Ta$_4$AlGe [P4/mcc]; r²SCAN; ε″ (interband, 3 eV): 17; ε″ (interband, 5 eV): 9.7
SrAs$_2$ [P2$_1$/c]; HSE; calculated bandgap: 1.08 eV
Ag$_5$Au$_2$Zn [Pbam]; r²SCAN; Re(ε) at 633 nm: -17; dielectric loss factor ε″ at 633 nm wavelength: 3.1
Mg$_4$Pt$_5$Cu [P4/mmm]; r²SCAN (remark: metallic, and in good metals electrons carry most of the heat); ratio of bulk modulus to shear modulus: 2.57; speed of sound (longitudinal): 4.24 km/s; sound velocity v$_T$ (shear mode): 2.15 km/s; average sound speed v$_{avg}$: 2.41 km/s; θ$_{Debye}$: 291 K; minimum lattice thermal conductivity: 0.78 W m-1 K-1
yttrium platinum borocarbide [I4/mmm]; r²SCAN; carbon electric field gradient (V$_{zz}$): -2.90 ×10²¹ V/m²; asymmetry parameter of the electric field gradient at C: 0.00
CsFe(SO$_4$)$_2$ [P$\bar{3}$m1]; r²SCAN+U; Curie-Weiss temperature θ$_{CW}$: -61 K
LaFeSi$_2$ [Pnma]; r²SCAN; E$_f$: -0.55 eV/atom
Sc3NiIr2 [P4/mmm]; r²SCAN; N(E$_F$) with SOC: 0.46 per eV per atom; E$_{coh}$ (SOC): 5.79 eV/atom
CaRhZnGe$_2$ [I$\bar{4}$m2]; r²SCAN; zinc electric field gradient (V$_{zz}$): 0.87 ×10²¹ V/m²; asymmetry parameter of the electric field gradient at Zn: 0.00; absolute value of eQV_zz/h at the zinc nucleus: 2.55 MHz; highest ν$_{NQR}$(Zn): 0.766 MHz; germanium electric field gradient (V$_{zz}$): 5.14 ×10²¹ V/m²; asymmetry parameter of the electric field gradient at Ge: 0.92
dichromium carbide [P$\bar{3}$1m]; r²SCAN + SOC; magnetocrystalline anisotropy constant: 0.35 MJ/m³; E$_{MAE}$: 0.034 meV per magnetic atom
SrCaRhZn [R3m]; r²SCAN+rVV10; ⟨q$_{Bader}$⟩(Sr): 1.10 e; ⟨q$_{Bader}$⟩(Ca): 0.96 e; ⟨q$_{Bader}$⟩(Rh): -1.69 e; ⟨q$_{Bader}$⟩(Zn): -0.37 e
Ce$_2$NSCl$_2$ [Pmc2$_1$]; r²SCAN+rVV10; saturation magnetic polarisation J$_s$: 0.095 T; spin polarization at E$_F$: 100 %